First-principles data

According to RPBE//rev-vdW-DF2, the reaction Rh(MeCp)(chd)* → Rh(cyclo[CH2CHCHCHCHCH])(MeCp)* + H* on Rh(111) (chd: 1,3-cyclohexadiene) has an apparent activation barrier, referenced to the gas-phase reactant of 1.12 eV. At the r2SCAN+rVV10//rev-vdW-DF2 level, CH3CH2OH* → CH3CHOH* + H* on ethylbenzene-precovered Ru(0001) (1.3 molecules/nm²) (1.59 nm² cell, PhEt: ethylbenzene) (remark: the same calculation in rev-vdW-DF2 missed its lab check on clean surfaces' barriers; any barrier to entering the layer is left out) shows an apparent activation barrier, referenced to the gas-phase reactant of -0.08 eV. At the RPBE//rev-vdW-DF2 level, the surface reaction MoO2Cl2_ads → MoO2Cl_ads + Cl_ads on Mo(110) with 5.3 × 10¹⁴ cm⁻² of preadsorbed Cl (1.12 nm² surface supercell) (remark: the layer rearranges into a higher form than its reference, and a lower one may exist) shows an apparent activation barrier, referenced to the gas-phase reactant of -1.16 eV and an E_TS(covered) − E_TS(clean), both relative to the gas phase of 1.23 eV. At the rev-vdW-DF2 level, N2H4* → NH2NH* + H* on Ir(111) already carrying 7.8 × 10¹⁴ F adatoms/cm² (1.03 nm² surface supercell) (remark: this method missed its lab check on clean surfaces' barriers; the barrier may be too high, as the path starts above the reactants' lowest state; any barrier to entering the layer is left out) shows an apparent activation barrier, referenced to the gas-phase reactant of -2.10 eV. According to RPBE//rev-vdW-DF2, the elementary step CH3CH2CH2CH3* → CH3CH2CH2CH2* + H* at the N/Ti-terminated (100) surface of TiN has an apparent activation barrier, referenced to the gas-phase reactant of 2.03 eV. At the optB88-vdW//rev-vdW-DF2 level, the dissociation of adsorbed TiI4 into adsorbed TiI3 and adsorbed I on the Si-terminated (021) surface of C49-TiSi2 (indexed with a < c < b) (remark: the same calculation in rev-vdW-DF2 missed its lab check; the saddle has no imaginary mode on a rigid slab; the surface itself rearranges; it probably has a faster way to split) shows an apparent activation barrier, referenced to the gas-phase reactant of -1.81 eV. According to rev-vdW-DF2, the reaction Al(CH3CH(CH3)O)(C2H5)2* → Al(C2H5)2* + CH3CH(CH3)O* on Al-terminated Al3Ti(110) (remark: this method missed its lab check; only an estimate, as no saddle converged; a reactant or product has no intact minimum) has an apparent activation barrier, referenced to the gas-phase reactant of -1.35 eV. According to RPBE//rev-vdW-DF2, the elementary step SiFI3* → SiFI2* + I* at the Ni/Si-terminated (111) surface of NiSi has an apparent activation barrier, referenced to the gas-phase reactant of 0.56 eV. According to RPBE//rev-vdW-DF2, SiH2I2* → SiH2I* + I* on the Si-terminated (10-11) surface of hexagonal MoSi2 (remark: the surface itself rearranges) has an apparent activation barrier, referenced to the gas-phase reactant of 0.87 eV.